Computed values

compound	case	method	remark	lowest (imaginary) vibrational frequency of C in the frozen host, of three modes [cm^-1]	C vibrational frequency (host atoms fixed, middle of three modes) [cm^-1]	wavenumber of the highest of three localised carbon modes in a rigid host [cm^-1]
one additional C atom incorporated in an amorphous WN matrix	in one cell, at the highest saddle of the easiest endless path, with nearby atoms W 1.92, N 1.94, W 1.98, W 2.14 Å away	r2SCAN	a learned potential made the glass	261	468	925